First-principles data

a fit to the RPA's screening (on r2SCAN's bands) predicts that Ca₂BN₂Cl (Pnma) has a reciprocal screening length of 1.33 Å⁻¹.

a fit to the RPA's screening (on r2SCAN's bands) gives SrCd₂As₂ (P3̄m1) a reciprocal screening length of 1.21 Å⁻¹.

a fit to the RPA's screening (on r2SCAN's bands) gives Ca₃Al₃N₅ (P1̄) a reciprocal screening length of 1.35 Å⁻¹.

a fit to the RPA's screening (on r2SCAN's bands) predicts that Ag₂Ga₂Te₃S (C2) has a reciprocal screening length of 1.18 Å⁻¹.

a fit to the RPA's screening (on r2SCAN's bands) gives β-B2O3 (Cmc21) a reciprocal screening length of 1.57 Å⁻¹.

a fit to the RPA's screening (on r2SCAN's bands) predicts that anti-Ruddlesden-Popper Sr₄P₂O (I4/mmm) has a reciprocal screening length of 1.21 Å⁻¹.

a fit to the RPA's screening (on r2SCAN's bands) predicts that pseudobrookite-type Sc₂TiO₅ has a reciprocal screening length of 1.38 Å⁻¹.

a fit to the RPA's screening (on r2SCAN's bands) gives ordered In₁.₅Ga₀.₅O₃ (R3̄) a reciprocal screening length of 1.41 Å⁻¹.

a fit to the RPA's screening (on r2SCAN's bands) predicts that In4SnSe8 (R3m) has a reciprocal screening length of 1.21 Å⁻¹.

a fit to the RPA's screening (on r2SCAN's bands) gives Ba₂SeO₅ (I4mm) a reciprocal screening length of 1.37 Å⁻¹.

a fit to the RPA's screening (on r2SCAN's bands) predicts that NaGeBO₄ (I4̄) has a reciprocal screening length of 1.40 Å⁻¹.